Calculated properties

## AgSb₂F₁₁ (I4/mcm)
HSE06 results
calculated least direct gap: 3.79 eV
calculated band gap with spin-orbit coupling: 3.51 eV
calculated least direct gap with spin-orbit coupling: 3.57 eV

## C7H3N4I (P21)
HSE06 results
calculated least direct gap: 3.60 eV
calculated band gap with spin-orbit coupling: 3.43 eV
calculated least direct gap with spin-orbit coupling: 3.59 eV